Relaxed structures from a DFT study of one S atom on free-standing graphene with a six-atom hole (one ring) whose 6 rim atoms each carry one F

They can include metastable forms, forms that only their symmetry keeps from distorting, and reference structures, such as a clean host or a free molecule. Many lattices were held, and may come from another functional. Learned potentials proposed many of the starting structures, and made any amorphous part.

A sheet (66 C, 6 F and 1 S atoms), relaxed in r2SCAN+rVV10:
73
Lattice="14.7365 0 0 -7.3683 12.7622 0 0 0 14" pbc="T T F"
F 13.266 0.831 5.444
F 1.473 0.797 5.612
C 12.193 1.461 5.956
C -1.22 7.793 6.038
C -1.216 9.208 6.04
C 0.005 9.919 6.02
F 7.348 11.02 5.987
C -0.003 11.343 6.05
C 2.539 1.444 6.116
C -1.222 4.967 6.086
C -2.458 5.672 6.106
C 0.004 5.671 6.094
C -2.452 7.082 6.09
C 0.008 7.089 6.055
C 1.235 7.798 6.096
C 1.232 9.21 6.07
C -2.444 9.915 6.132
C 2.442 11.337 6.122
C -1.224 12.05 6.124
C 1.216 12.057 6.085
C 8.585 0.706 6.198
C 11.028 0.717 6.154
C 9.809 1.427 6.222
C 12.266 2.834 6.162
C 11.039 3.545 6.245
C -1.229 3.555 6.213
C 1.232 4.965 6.165
C 11.05 4.965 6.231
C 2.464 5.67 6.233
C 2.468 7.092 6.215
C -3.68 7.79 6.211
C 2.457 9.921 6.163
C -2.444 11.327 6.157
C 3.7 0.708 6.312
C 6.145 0.704 6.263
C 7.362 1.416 6.269
C 2.462 2.828 6.295
C 7.363 2.839 6.337
C 9.813 2.842 6.255
C 1.225 3.552 6.296
C 8.586 3.555 6.318
C 9.828 5.671 6.318
C 9.835 7.085 6.345
C -3.663 9.205 6.256
C 3.68 9.226 6.347
C 3.646 12.05 6.257
C 4.921 1.42 6.351
C 4.915 2.834 6.377
C 3.687 3.538 6.377
C 6.143 3.545 6.389
C 3.681 4.96 6.366
C 8.591 4.965 6.372
C 4.908 5.666 6.448
C 3.682 7.798 6.368
C -3.658 12.033 6.361
C -0.015 2.943 6.507
C 6.14 4.961 6.45
C 7.364 5.673 6.46
C 4.906 7.081 6.515
C 8.613 7.799 6.515
C -4.87 9.904 6.537
C 7.355 7.09 6.57
C 8.65 9.183 6.614
C 4.87 9.949 6.628
C 6.13 7.764 6.688
C -4.762 11.292 6.741
C 4.768 11.333 6.685
C 7.4 9.916 6.811
C 6.107 9.205 6.945
F -0.044 1.758 7.141
F 5.699 12.078 7.302
F -5.727 11.933 7.426
S 6.908 9.868 8.556

A sheet (66 C, 6 F and 1 S atoms, net moment 2 μB), relaxed in r2SCAN+rVV10:
73
Lattice="14.7365 0 0 -7.3683 12.7622 0 0 0 14" pbc="T T F"
F 1.521 0.881 4.834
F 13.211 0.882 4.84
F 7.366 10.998 4.866
C 2.553 1.478 5.459
C 12.181 1.478 5.47
C 7.367 9.813 5.505
C -1.228 4.974 5.645
C 1.226 4.974 5.638
C -0.001 5.68 5.615
C -0.001 7.099 5.589
C -1.228 7.803 5.594
C 1.226 7.803 5.591
C -1.224 9.217 5.594
C 1.223 9.217 5.593
C -2.454 9.926 5.627
C -0.001 9.927 5.589
C 2.452 9.927 5.628
C -2.451 11.341 5.646
C -0.001 11.35 5.642
C 3.696 0.722 5.711
C 11.039 0.722 5.723
C 2.47 2.845 5.709
C 12.265 2.845 5.722
C -1.228 3.561 5.731
C 1.227 3.56 5.723
C -2.463 5.678 5.705
C 2.461 5.678 5.694
C -2.46 7.091 5.659
C 2.459 7.092 5.651
C -3.686 7.796 5.72
C 3.684 7.797 5.713
C -3.678 9.217 5.668
C 3.676 9.218 5.665
C 2.45 11.342 5.652
C -3.675 12.05 5.734
C 3.673 12.05 5.743
C -1.224 12.059 5.69
C 1.222 12.059 5.694
C 6.144 0.708 5.839
C 8.591 0.708 5.846
C 3.682 4.971 5.848
C 6.141 9.203 5.756
C 8.594 9.203 5.757
C -4.903 9.923 5.761
C 4.901 9.924 5.762
C 4.917 1.426 5.86
C 7.367 1.416 5.908
C 9.818 1.426 5.872
C 4.915 2.841 5.909
C 9.82 2.84 5.922
C 0 2.936 5.932
C 3.691 3.55 5.863
C 11.044 3.549 5.878
C 11.053 4.971 5.862
C 4.907 5.676 5.925
C 9.828 5.676 5.937
C 4.905 7.091 5.871
C 9.83 7.091 5.88
C 6.141 7.794 5.906
C 8.594 7.794 5.909
C 7.367 2.839 5.98
C 6.143 3.55 5.977
C 8.591 3.55 5.984
C 6.14 4.964 5.992
C 8.595 4.964 5.999
C 7.367 5.669 6.001
C 7.367 7.088 5.953
C -4.829 11.301 5.952
C 4.828 11.301 5.958
F 0 1.706 6.477
F -5.896 11.924 6.491
F 5.894 11.925 6.499
S 7.339 12.56 9.166

A sheet (66 C, 6 F and 1 S atoms), relaxed in r2SCAN+rVV10:
73
Lattice="14.7365 0 0 -7.3683 12.7622 0 0 0 14" pbc="T T F"
F 7.258 10.414 5.283
F 13.234 0.799 5.941
F 1.455 0.903 5.868
C 2.512 1.503 6.442
C 12.168 1.456 6.433
C -1.232 4.972 6.478
C 1.22 4.997 6.543
C -2.464 5.667 6.469
C -0.008 5.692 6.49
C -2.453 7.08 6.46
C -0.008 7.109 6.486
C -3.678 7.773 6.518
C -1.238 7.807 6.477
C 1.215 7.818 6.541
C -1.247 9.23 6.534
C -0.02 9.942 6.538
C 12.257 2.843 6.584
C -1.239 3.561 6.616
C 11.03 3.552 6.633
C 11.044 4.965 6.571
C 2.451 5.706 6.608
C 9.816 5.668 6.595
C 2.447 7.119 6.605
C 9.828 7.077 6.564
C 8.603 7.785 6.622
C -3.659 9.176 6.636
C 1.203 9.238 6.56
C -2.467 9.922 6.635
C 2.43 9.945 6.643
C -0.045 11.364 6.575
C 2.401 11.356 6.619
C -1.279 12.072 6.625
C 1.179 12.071 6.603
C 3.65 0.711 6.66
C 6.104 0.724 6.703
C 8.554 0.731 6.693
C 11.004 0.736 6.664
C 4.884 1.436 6.725
C 7.337 1.44 6.719
C 9.781 1.446 6.709
C 2.454 2.869 6.663
C 7.344 2.861 6.731
C 9.794 2.857 6.673
C 1.214 3.586 6.667
C 8.568 3.568 6.688
C 3.681 5.004 6.733
C 8.578 4.984 6.663
C 7.353 5.707 6.717
C 7.364 7.121 6.716
C 3.678 7.835 6.719
C 8.661 9.181 6.697
C 7.459 10.051 6.679
C -2.521 11.362 6.671
C 4.893 2.861 6.751
C 3.682 3.582 6.757
C 6.121 3.577 6.754
C 6.125 4.994 6.769
C 4.906 5.719 6.775
C 4.912 7.149 6.797
C 6.148 7.885 6.846
C 3.664 9.248 6.759
C -4.878 9.826 6.805
C -3.746 12.057 6.761
C 3.619 12.067 6.76
C -0.009 2.966 6.895
C 6.149 9.298 6.975
C 4.888 9.957 6.981
C 4.729 11.345 7.134
C -4.896 11.206 7.325
F -0.013 1.782 7.533
S -6.664 11.59 7.505
F 5.693 12.022 7.784
F -4.444 11.091 8.717
